DFT results

With HSE06, we obtain for an O_F center (site 2 of 3) in Pd₂F₅ [#2] (1 in every 20 substituted) a DOS within ~0.4 eV of E_F of 0.234 states/eV per atom.